Relaxed structures from a DFT study of these cases:
- bulk wurtzite Al0.67Sc0.33N; ordered alloy with zigzag chains of the rarer cation, stress-free
- bulk fcc Pt; stress-free
- a shorted capacitor of wurtzite Al0.67Sc0.33N (0001) between Pt(111) electrodes; 8 cation planes thick, ordered alloy with zigzag chains of the rarer cation, fcc Pt strained to fit the film, abrupt single-domain model

They can include metastable forms, forms that only their symmetry keeps from distorting, and reference structures, such as a clean host or a free molecule. Many lattices were held, and may come from another functional. Learned potentials proposed many of the starting structures, and made any amorphous part.

A periodic stack of film and electrode (16 Al, 24 N, 16 Pt, 8 Sc and 4 Ti atoms), relaxed in r2SCAN+rVV10 with its third lattice vector free:
68
Lattice="5.6364 0 0 -2.8182 4.9051 0 -2.3134 0.8212 31.193" pbc="T T T"
N 2.897 1.794 1.883
N 0.079 3.13 1.883
N 2.665 4.915 2.016
Sc -0.893 4.915 2.328
Al -0.956 1.679 2.438
Al 1.862 3.245 2.438
N -1.03 1.786 4.329
N 1.788 3.141 4.329
N -0.805 4.916 4.531
Sc -2.891 4.916 4.811
Al 2.826 1.694 4.898
Al 0.008 3.234 4.898
N 2.904 1.796 6.788
N 0.086 3.133 6.789
N -2.966 4.917 7.004
Sc -0.874 4.917 7.254
Al -0.957 1.696 7.369
Al 1.862 3.234 7.369
N -1.033 1.796 9.255
N 1.785 3.134 9.255
N -0.799 4.918 9.459
Sc -2.89 4.918 9.723
Al 2.827 1.695 9.832
Al 0.009 3.236 9.831
N 2.905 1.799 11.715
N 0.088 3.133 11.714
N -2.967 4.918 11.944
Sc -0.867 4.918 12.183
Al -0.959 1.703 12.301
Al 1.859 3.229 12.303
N -1.042 1.815 14.185
N 1.775 3.119 14.188
N -0.78 4.919 14.388
Sc -2.886 4.921 14.602
Al 2.826 1.691 14.771
Al 0.006 3.241 14.777
N 2.903 1.824 16.668
N 0.084 3.111 16.677
N -3.038 4.924 16.733
Al 1.867 3.275 17.138
Al -0.957 1.663 17.152
Sc -0.93 4.924 17.192
Ti 0.43 2.569 19.435
Ti -3.594 4.919 19.375
Ti -2.423 2.38 19.46
Ti -0.916 4.919 20.001
Pt 1.878 3.328 21.533
Pt 0.421 0.901 21.698
Pt 3.351 0.883 21.724
Pt -0.961 3.234 21.734
Pt -2.364 2.5 24.034
Pt 0.485 2.492 24.023
Pt -3.746 4.929 24.022
Pt -0.942 4.933 24.004
Pt 1.825 1.635 26.252
Pt -0.921 1.716 26.273
Pt -2.342 4.127 26.32
Pt 0.522 4.072 26.253
Pt 3.277 0.831 28.292
Pt 1.971 3.154 28.6
Pt -0.848 3.413 28.61
Pt 0.288 0.812 28.702
N 2.249 2.678 30.624
N -0.567 3.891 30.628
N -0.223 0.832 30.841
Sc 3.265 0.832 30.934
Al 0.506 2.503 31.187
Al -2.313 4.064 31.189

A periodic stack of film and electrode (16 Al, 24 N, 16 Pt, 8 Sc and 4 Ti atoms), relaxed in r2SCAN+rVV10 with its third lattice vector free:
68
Lattice="5.6364 0 0 -2.8182 4.9051 0 -0.0097 0.9101 31.3699" pbc="T T T"
N 3.015 1.839 1.764
N 0.198 3.085 1.767
N 2.745 4.914 2.106
Sc -0.771 4.915 2.321
Al -0.871 1.702 2.471
Al 1.949 3.221 2.471
N -0.959 1.81 4.323
N 1.86 3.11 4.323
N -0.692 4.913 4.451
Sc 2.844 4.913 4.826
Al 2.906 1.679 4.956
Al 0.088 3.24 4.955
N 2.975 1.781 6.821
N 0.157 3.14 6.82
N 2.751 4.913 6.963
Al 4.76 1.683 7.439
Al 1.942 3.238 7.439
Sc -0.809 4.913 7.394
N 4.686 1.785 9.31
N 1.867 3.137 9.31
N -0.725 4.913 9.513
Al 2.907 1.695 9.947
Al 0.09 3.226 9.948
Sc 2.82 4.913 9.898
N 2.99 1.798 11.815
N 0.172 3.125 11.816
N 2.746 4.914 12.012
Sc -0.789 4.914 12.363
Al 4.762 1.695 12.459
Al 1.944 3.229 12.461
N 4.69 1.795 14.328
N 1.873 3.129 14.331
N -0.703 4.914 14.467
Sc 2.85 4.917 14.867
Al 2.91 1.678 14.956
Al 0.09 3.244 14.956
N 2.976 1.771 16.831
N 0.159 3.146 16.83
N 2.744 4.917 16.975
Al 4.762 1.681 17.475
Al 1.95 3.243 17.453
Sc -0.804 4.908 17.515
Pt -1.059 2.576 19.845
Pt 1.771 2.606 19.868
Pt 0.375 5.044 19.937
Pt -2.46 5.054 19.884
Pt 0.355 1.759 22.178
Pt 3.185 1.777 22.191
Pt -1.049 4.223 22.174
Pt 1.781 4.21 22.205
Pt 1.782 0.952 24.45
Pt 0.364 3.392 24.43
Pt 3.198 3.405 24.45
Pt 4.596 0.945 24.456
Pt -1.037 2.585 26.791
Pt 1.82 2.582 26.777
Pt 0.386 5.015 26.773
Pt -2.441 5.074 26.782
Ti 1.835 0.913 28.936
Ti 4.515 0.946 28.901
Ti 0.422 3.279 28.854
Ti 3.252 3.54 28.864
N 1.786 4.055 30.45
N -1.025 2.681 30.472
N 2.04 0.919 31.036
Sc 5.608 0.921 31.345
Al 2.848 2.583 31.286
Al 0.019 4.152 31.292
